When Mn3Si (trimanganese silicide) in Fm-3m ((001) in-plane biaxial strain of +1%, no out-of-plane cell relaxation) is calculated with DFT-LDA, the total magnetic moment per atom is 0.31 μB per atom.
We ran DFT (PBEsol) on GaAlN2 in P3m1 (-1.2% uniaxial strain parallel to [0001]) (remark: without LO-TO splitting) and found that its ω_max(Γ) is 710 cm-1.
When CsCl-type PdMn (-2.4% isotropic strain within the (001) plane) is calculated with PBEsol+DMFT (remark: not the ground state), the largest long-lived d-shell local moment in the paramagnetic state is 3.945 Bohr magnetons and the largest equal-time local magnetic moment of any d shell is 4.026 Bohr magnetons.
We ran r²SCAN+rVV10 on Al3Tl4AgBa2 in P-4m2 and found that its atomic volume is 27.0 Å³/atom.
We ran DFT (PBEsol) on PdNiGe2 in P21/m (at 12 GPa) and found that its mean density of states in a window of roughly ±0.2 eV centred on E_F is 0.299 states/eV per atom.
We ran r2SCAN meta-GGA on Al3GaNb2 in R-3m and found that its isotropic shear modulus μ (Hill approximation) is 95.53 GPa, its Young's modulus (Voigt–Reuss–Hill average) is 236.7 GPa, its elastic stiffness c11 is 272.6 GPa, its elastic stiffness c12 is 87.82 GPa, its elastic stiffness c13 is 84.95 GPa and its elastic stiffness c33 is 299.0 GPa.
When In7P4Sb3 in R3m is calculated with MACE-MPA-0 (machine-learned potential), the bulk modulus B is 51 GPa.
When MgCr2O4 in Fd-3m is calculated with r2SCAN meta-GGA (remark: not the ground state), the total magnetic moment per atom is 0.86 μB per atom.
When Ti2CuSb3 in P-4m2 is calculated with r²SCAN+SOC, the theoretical band gap is 0.00 eV.
When Bi3SbV4O16 in P2 ((100) in-plane biaxial strain of +1.6%, no out-of-plane cell relaxation) is calculated with r2SCAN meta-GGA, the theoretical E_g (direct) is 2.241 eV.
When RhAu3Cu4 in I4/mmm is calculated with DFT (PBEsol), the atomic volume is 13.7 Å³/atom.
When Gd3CdO in R-3m (-2% uniaxial strain parallel to [0001]) is calculated with DFT (PBEsol) (remark: doubtful: the average over energy may be far from the value at the Fermi level itself, and can even change the other way), the mean density of states in a window of roughly ±0.4 eV centred on E_F is 1.101 states/eV per atom.
We ran LC-ωPBE on VTaBi2O8 in P2/c and found that its theoretical band gap is 8.85 eV.
When NbSr3N3 in Cmcm is calculated with PET-OMat-S (machine-learned potential), the atomic volume is 20.4 Å³/atom.
When RhCs2Cl2Br4 in I4/mmm is calculated with r2SCAN meta-GGA, the crystallographic density D_x is 4.296 g/cc, the mean NN distance is 2.697 Å, the length of lattice vector a is 7.213 Å, the c-axis length is 11.28 Å and the Rh-site bond length averaged over the 6 nearest neighbours is 2.440 Å.
We ran BEEF-vdW on Ti3Sb in Cmcm and found that its mean density of states in a window of roughly ±0.2 eV centred on E_F is 1.166 states/eV per atom.
We ran PET-OMat-S (machine-learned potential) on AlIn2B2N5 in R3m (remark: without LO-TO splitting) and found that its ω_max(Γ) is 1214 cm-1.
We ran r2SCAN meta-GGA on Ba2Cl3Br in P-3m1 and found that its direction-averaged hole mass m_h (harmonic mean) is 1.056 m₀.
We ran vdW-DF-cx on SrMoS4 in I41/amd (+3% biaxial strain in the (001) plane) and found that its direction-averaged hole mass m_h (harmonic mean) is 2.070 m₀.
When AlTa4W5 in P4/mmm is calculated with LDA (VWN), the mean density of states in a window of roughly ±0.2 eV centred on E_F is 0.725 states/eV per atom.
We ran PET-MAD-S 1.6 (machine-learned potential) on Mo4Pt5Pd in P4/mmm and found that its atomic volume is 15.1 Å³/atom.
We ran rVV10 on C26H12Cl4GaTe14 in P21/m and found that its formation energy from the elements is 0.21 eV/atom.
We ran r2SCAN meta-GGA on InCu2AuCo2 in P3m1 (under 8 GPa pressure) and found that its total magnetic moment per atom is 0.45 μB per atom.
We ran HSE06 hybrid DFT on OsY2LiO6 in P21/c and found that its maximum local spin moment is 2.167 Bohr magnetons.
When Bi2STe2 in P2/m is calculated with rev-vdW-DF2, the direction-averaged hole mass m_h (harmonic mean) is 0.156 m₀.
We ran MACE-MPA-0 (machine-learned potential) on In7NP6 in R3m and found that its elastic stiffness c44 is 24.68 GPa, its Hill-averaged Poisson ratio is 0.324, its calculated Vickers hardness (empirical relation) is 4.243 GPa, its polycrystalline longitudinal elastic wave velocity v_l is 4.764 km s⁻¹, its transverse elastic wave velocity in the polycrystal is 2.433 km s⁻¹ and its θ_D from elastic constants is 277.3 K.
We ran BEEF-vdW on ZnCdLa2Sb2O2 in P-4m2 and found that its elastic stiffness c33 is 66.37 GPa, its elastic stiffness c44 is 12.56 GPa, its Hill-averaged Poisson ratio is 0.314, its polycrystalline longitudinal elastic wave velocity v_l is 3.574 km s⁻¹, its transverse elastic wave velocity in the polycrystal is 1.861 km s⁻¹ and its θ_D from elastic constants is 217.9 K.
When SnMn16Ge in C2/m (+1.2% uniaxial strain parallel to [010]) is calculated with PET-OMat-S (machine-learned potential), the atomic volume is 11.6 Å³/atom.
When Be4CdS2Se3 in I-4m2 is calculated with r2SCAN meta-GGA, the bulk modulus B is 79 GPa.
We ran DFT (PBEsol) on Nb7Co in Im-3m and found that its theoretical band gap is 0.00 eV.
We ran DFT-LDA on Sn2HfSiO6 in R3 and found that its theoretical band gap is 2.03 eV.
When alpha-tantalum hemicarbide (+1.12% [1-100]/[0001] shear strain) is calculated with MS2 (remark: doubtful: the k-mesh, or the interpolation on it, may be too coarse), the mean density of states in a window of roughly ±0.2 eV centred on E_F is 0.241 states/eV per atom.